Simulation summary

β-Si3N4(0001) with 6.0 NH2 and 6.0 NH per nm², band of the antisymmetric N-H stretch of weakly hydrogen-bonded NH2 bonded to Si (one mode per cell) at the reacting site after the step N-H* + SiMe3Cl → N-SiMe2Cl* + CH4, 1.5 nm² cell by rev-vdW-DF2 (remark: not checked against measurements; the product may have lower forms) => I_IR per cell (E ⊥ surface) 16 km/mol
Si(100)-(2×1):F with F–Si–Si–F dimers, Cl atom (bonded to Mo; one of 2 alike) of intact adsorbed MoO2Cl2, areal coverage of 0.85 per square nanometer by r²SCAN ΔSCF on r²SCAN+rVV10 geometries (remark: not checked against measurements; a bond of the surface opens) => ΔBE_initial(Cl 2p3/2) vs. Cl bonded to Mo in MoO2Cl2(g) 0.10 eV
OH/H-terminated Ge(100)-(2×1) (one of each per dimer, all OH on the same side of the dimer row), gain peak (mostly the antisymmetric C-H stretch of CH3 bonded to N; the highest in wavenumber of 3 such) in the infrared difference spectrum (after less before, reacting groups only, field normal to the surface, 20 cm-1 line width) of the step O-H* + Hf(NMe2)4 → O-Hf(NMe2)3* + HNMe2, cell area 1.3 nm² by r²SCAN+rVV10 (remark: not checked against measurements; this method's intensities are noisy on Si and Ge, and weak ones by twofold or more; the product may have lower forms) => height-matched single-line IR intensity gained per simulation cell 5.9 km/mol
low-density non-crystalline InGaZnO4 (mass density 5.24 g/cm³), O atom (neighbours Ga at 1.85 Å (which has 4 O), Zn at 1.87 Å (3 O), Zn at 1.99 Å (4 O)), quenched structure 3, no defects, broadening of 1 eV, energy axis shifted so the ZnO peak matches experiment by LAK with a full core hole on r²SCAN geometries (remark: such values missed their lab check; a learned potential made the glass) => oxygen K-edge photoabsorption onset (defined by σ reaching 0.25 Mb) 531.89 eV, O K-edge XAS intensity-weighted average energy (IWAE, 528–548 eV) 538.56 eV, O K-edge XAS peak position (1st of 3 peaks) 535.1 eV, E_peak (O K-edge XAS, 2nd of 3 peaks) 539.2 eV, O K-edge XANES peak position (peak 3 of 3) 545.7 eV
an adlayer of Cp on Si-terminated NbSi2(10-12), 2.05 nm² cell by r²SCAN+rVV10//rev-vdW-DF2 (remark: not checked against measurements; lies above a mixture of thinner and denser layers in rev-vdW-DF2) => E_form per adsorbate (mean, 4.9 nm⁻², reference states CH4(g), H2(g)) 6.63 eV
amorphous In-Ga-Zn oxide (In:Ga:Zn = 1:4:1), Zn atom (bonded to 4 O at 1.91 to 2.03 Å), defect-free, quenched sample 1 by r²SCAN with semicore states (remark: such values missed their lab check; a learned potential made the glass) => QCC C_Q for Zn-67 27.5 MHz
dissociation of adsorbed MoO(OH) into adsorbed MoO2 and H on Mo/N-terminated β-Mo2N(001) by rev-vdW-DF2 => O–H distance in the transition state, breaking bond 1.34 Å, TS imaginary mode frequency with a frozen slab (absolute value) 1313 cm^-1, net charge on the adsorbate at the saddle point (Bader partitioning) -0.62 e, ΔE_ZPE‡ for the forward reaction -0.13 eV
amorphous In-Ga-Zn oxide (In:Ga:Zn = 1:3:6), Zn atom (bonded to 5 O; to 4 O without the defect; 3.76 Å from the defect) at interstitial H (charge -1; as H on metal; nearest metals Ga at 1.6 Å, Zn at 1.9 Å, Zn at 2.6 Å, Ga at 2.7 Å and Ga at 3.1 Å) by HSE06 on r²SCAN geometries (remark: such values missed their lab check; a learned potential made the glass; usually not the lowest form at this charge) => QCC C_Q for Zn-67 23.9 MHz